formula & theory & remark & result \\
\hline
Ge0.32Te0.16Se0.52 glass & r²SCAN+rVV10 & a learned potential made the glass & mass density 4.459 g/cm^3; tensile modulus 16.0 GPa; average number of nearest neighbors per atom 2.64; mean bond length 2.444 Å; formation energy relative to the pure elements -0.138 eV/atom \\
amorphous Zr58La25Nb17 oxide & r²SCAN with HSE06's shift & a learned potential made the glass & theoretical Tauc gap 4.50 eV; refractive index (633 nm) 2.185 \\
Ge0.84Al0.16O1.92 glass & r²SCAN with HSE06's shift & a learned potential made the glass & theoretical Tauc gap 4.58 eV; refractive index (633 nm) 1.643 \\
Hf0.65Nb0.35O2.175 glass & r²SCAN+rVV10 & a learned potential made the glass & mass density 7.698 g/cm^3; tensile modulus 131 GPa; mean cation coordination number 6.31; mean bond length 2.068 Å; formation energy relative to the pure elements -3.40 eV/atom \\
amorphous Sb36Ge28Se36 & r²SCAN & a learned potential made the glass & dielectric constant κ (static) 27.4 \\
amorphous Si60Al40 oxide & r²SCAN with HSE06's shift & a learned potential made the glass & theoretical Tauc gap 6.40 eV; refractive index (633 nm) 1.509 \\
Ti0.38Zr0.3Nb0.19Si0.13O2.095 glass & r²SCAN+rVV10 & a learned potential made the glass & mass density 4.359 g/cm^3; tensile modulus 102 GPa; mean cation coordination number 5.74; mean bond length 1.986 Å; formation energy relative to the pure elements -3.25 eV/atom \\
zirconium aluminum yttrium oxynitride glass (Al/(Zr+Al+Y) = 0.27, Y/(Zr+Al+Y) = 0.16, N/(N+O) = 0.1) & r²SCAN+rVV10 & a learned potential made the glass & mass density 5.079 g/cm^3; tensile modulus 146 GPa; mean cation coordination number 5.96; mean bond length 2.112 Å; formation energy relative to the pure elements -3.38 eV/atom \\
silicon lanthanum boron oxynitride glass (La/(Si+La+B) = 0.26, B/(Si+La+B) = 0.06, N/(N+O) = 0.45) & r²SCAN+rVV10 & a learned potential made the glass & mass density 3.849 g/cm^3; tensile modulus 101 GPa; mean cation coordination number 4.66; mean bond length 2.014 Å; formation energy relative to the pure elements -2.27 eV/atom \\
Ge0.38Te0.22Se0.4 glass & r²SCAN+rVV10 & a learned potential made the glass & mass density 4.704 g/cm^3; tensile modulus 19.7 GPa; average number of nearest neighbors per atom 2.74; mean bond length 2.492 Å; formation energy relative to the pure elements -0.0955 eV/atom \\
Ge0.15Si0.15Sb0.14Se0.286S0.274 glass & r²SCAN+D3 & a learned potential made the glass & energy of formation (E_form) -0.306 eV/atom \\
Si-C-H glass (14 at.% C and 13 at.% H, balance Si, ρ = 2.281 g/cm³) & r²SCAN+rVV10 & a learned potential made the glass & tensile modulus 119 GPa; mean bond length 2.219 Å; formation energy relative to the pure elements 0.239 eV/atom; hydrostatic stress (compression positive) -1.6 GPa \\
hafnium strontium oxynitride glass (Sr/(Hf+Sr) = 0.12, N/(N+O) = 0.11) & r²SCAN+rVV10 & a learned potential made the glass & mass density 8.948 g/cm^3; tensile modulus 140 GPa; mean cation coordination number 6.33; mean bond length 2.179 Å; formation energy relative to the pure elements -3.47 eV/atom \\
Ge0.07As0.25Se0.68 glass & r²SCAN with HSE06's shift & a learned potential made the glass & refractive index (1550 nm) 2.691 \\
Hf0.83Ta0.17O2.08 glass & r²SCAN+rVV10 & a learned potential made the glass & mass density 9.177 g/cm^3; tensile modulus 139 GPa; mean cation coordination number 6.30; mean bond length 2.083 Å; formation energy relative to the pure elements -3.59 eV/atom \\
amorphous Sb19Se50S31 & r²SCAN+rVV10 & a learned potential made the glass & mass density 4.113 g/cm^3; tensile modulus 16.1 GPa; mean bond length 2.432 Å; formation energy relative to the pure elements -0.0168 eV/atom \\